Calculated properties

Within ωB97M-V/SMD//B3LYP-D4, the H3PO4-assisted aqueous reaction SiF3-OSi(NH2)3 + H2O (Si–O cleavage, Si oxynitride cluster model) (microsolvated by 3 extra waters, 1 mol/L etchant, associative route) (remark: this method missed its lab check) is found to have an electronic energy ΔE of transition state 4 (H transfer) with respect to the free reactants of -73.7 kJ mol⁻¹, an E_rel of intermediate 4 (adduct, electronic energy, zero at isolated reactants) of -73.9 kJ mol⁻¹, an electronic energy of the fifth transition state relative to the separated reactants (H transfer) of -64.8 kJ/mol, an Eel(INT5, adduct) − Eel(separated reactants) of -77.0 kJ mol⁻¹, an electronic energy of the sixth transition state relative to the separated reactants (Si-O breaks) of -76.2 kJ/mol and an electronic energy of the product complex relative to the isolated reactants of -95.8 kJ mol⁻¹.

the aqueous cleavage of the Hf-O bond of Hf(OH)3-OHf(OH)3 (a cluster model of HfO2) by HF2⁻ (no further explicit waters, etchant at 1 mol/L, a path on which the metal first binds the new group) was studied in ωB97M-V/SMD//B3LYP-D4 (remark: this method missed its lab check; includes the metal's uptake of water; the metal may hold too few waters; with so few waters the separated reactants lie too high, so the etchant seems too reactive; forms with a further bridge, which can be much lower, were left out), where its electronic energy change from the isolated reactants to the fourth TS (cleavage of the hafnium–oxygen bond) equals -127.8 kJ mol⁻¹ and its electronic energy of the product complex relative to the isolated reactants equals -136.2 kJ mol⁻¹.

Within ωB97M-V/SMD//B3LYP-D4, Si–O bond cleavage in SiF3-OSiH3 (a cluster model of SiO2) by H2PO4⁻ in aqueous solution (microsolvated by 3 extra waters, 1 mol/L etchant, associative route) (remark: this method missed its lab check) is found to have an electronic energy ΔE of transition state 4 (H transfer) with respect to the free reactants of -57.2 kJ mol⁻¹, an E_rel of intermediate 4 (adduct, electronic energy, zero at isolated reactants) of -69.0 kJ mol⁻¹, a TS5 electronic energy for the Si–O scission step referenced to the reactants at infinite separation of -51.5 kJ mol⁻¹ and an electronic energy of the product complex relative to the isolated reactants of -70.9 kJ mol⁻¹.

Within ωB97M-V/SMD//B3LYP-D4, the aqueous cleavage of the Ge-O bond of GeF3-OGe(OH)3 (a cluster model of GeO2) by HF (3 further explicit waters, etchant at 1 mol/L, associative path) (remark: this method missed its lab check) is found to have an electronic energy ΔE of transition state 4 (H transfer) with respect to the free reactants of -107.8 kJ mol⁻¹, an E_rel of intermediate 4 (adduct, electronic energy, zero at isolated reactants) of -112.5 kJ mol⁻¹, a TS5 electronic energy for the Ge–O scission step referenced to the reactants at infinite separation of -95.0 kJ mol⁻¹ and an electronic energy of the product complex relative to the isolated reactants of -131.8 kJ mol⁻¹.

the rupture of the Si–N linkage upon HF2⁻ attack on SiF3–NHSiH3 (a molecular model of silicon nitride) in aqueous media (microsolvated by 3 extra waters, 1 mol/L etchant, associative route) was studied in ωB97M-V/SMD//B3LYP-D4 (remark: this method missed its lab check), where its electronic energy of the fourth transition state relative to the separated reactants (Si-N breaks and H transfer) equals -93.2 kJ/mol and its electronic energy of the product complex relative to the isolated reactants equals -157.8 kJ mol⁻¹.

the aqueous cleavage of the Si-Si bond of SiH2-SiH2 in the ring SiH2(SiH2)3 (a cluster model of amorphous silicon) by F⁻ (microsolvated by 3 extra waters, 1 mol/L etchant, associative route) was studied in ωB97M-V/SMD//B3LYP-D4 (remark: this method missed its lab check), where its electronic energy ΔE of transition state 4 (H transfer) with respect to the free reactants equals -5.8 kJ mol⁻¹ and its electronic energy of the product complex relative to the isolated reactants equals -137.1 kJ mol⁻¹.

Within ωB97M-V/SMD//B3LYP-D4, the breaking of the Si-O bond in a cluster model of SiO2, SiF3-OSi(OH)F2, on reaction with F⁻ in the aqueous phase (microsolvated by 3 extra waters, 1 mol/L etchant, associative route) (remark: this method missed its lab check; the vibrations don't confirm a saddle) is found to have an electronic energy change from the isolated reactants to the fourth TS (cleavage of the silicon–oxygen bond) of -102.9 kJ mol⁻¹.

aqueous germanium–germanium bond oxidation in the GeF3–GeH3 cluster model of Ge with HO2⁻ as the oxidant (3 more waters included explicitly, 1 mol dm⁻³ etchant, oxidation proceeds stepwise) was studied in ωB97M-V/SMD//B3LYP-D4 (remark: this method missed its lab check), where its electronic energy of the fourth transition state relative to the separated reactants (2 H transfers) equals -44.4 kJ/mol, its E_rel of intermediate 4 (adduct, electronic energy, zero at isolated reactants) equals -50.8 kJ mol⁻¹, its Eel(INT5, adduct) − Eel(separated reactants) equals -55.2 kJ mol⁻¹, its electronic energy of the sixth transition state relative to the separated reactants (Ge-O forms, Ge-Ge breaks and Ge-O breaks) equals -38.5 kJ/mol, its electronic energy of the sixth intermediate relative to the separated reactants (with the bond broken and nothing in its place) equals -133.6 kJ/mol and its electronic energy of the product complex relative to the isolated reactants equals -502.3 kJ mol⁻¹.

the aqueous cleavage of the Sn-O bond of Sn(CH3)(OH)2-OSn(OH)2CH3 (a cluster model of a tin-oxo resist) by oxalic acid (3 additional explicit waters, etchant concentration 1 mol/L, via initial coordination of the entering group to the metal) was studied in ωB97M-V/SMD//B3LYP-D4 (remark: this method missed its lab check; includes the metal's uptake of water; the metal may hold too few waters; forms with a further bridge, which can be much lower, were left out), where its electronic energy change from the isolated reactants to the fourth TS (cleavage of the tin–oxygen bond) equals -117.6 kJ mol⁻¹ and its electronic energy of the product complex relative to the isolated reactants equals -127.6 kJ mol⁻¹.

Within ωB97M-V/SMD//B3LYP-D4, aqueous-phase Ta–O bond scission in the Ta2O5 cluster model TaO(OH)2-OTaO(OH)2 by HO2⁻ without O–O cleavage in the anion (3 additional explicit waters, etchant concentration 1 mol/L, via initial coordination of the entering group to the metal) (remark: this method missed its lab check; no saddle was found, so a constrained structure stands in for it; includes the metal's uptake of water; the metal may hold too few waters; forms with a further bridge, which can be much lower, were left out) is found to have an electronic energy change from the isolated reactants to the fourth TS (cleavage of the tantalum–oxygen bond) of -169.6 kJ mol⁻¹.

the aqueous cleavage of the Si-O bond of Si(CH2Cl)(OH)2-OSiH3 (a cluster model of a low-k film or a silane's monolayer) by HF with H3O⁺ (with 3 extra water molecules treated explicitly, 1 mol L⁻¹ preassembled etchant, via an associative pathway) was studied in ωB97M-V/SMD//B3LYP-D4 (remark: this method missed its lab check; the vibrations don't confirm a saddle), where its electronic energy change from the isolated reactants to the fourth TS (cleavage of the silicon–oxygen bond) equals -29.7 kJ mol⁻¹.

the aqueous cleavage of the Si-O bond of SiF3-OSiH3 (a cluster model of SiO2) by F⁻ with NH4⁺ (3 further explicit waters, etchant at 1 mol/L, its parts already together, associative path) was studied in ωB97M-V/SMD//B3LYP-D4 (remark: this method missed its lab check), where its electronic energy change from the isolated reactants to the fourth TS (cleavage of the silicon–oxygen bond) equals -73.6 kJ mol⁻¹ and its electronic energy of the product complex relative to the isolated reactants equals -87.1 kJ mol⁻¹.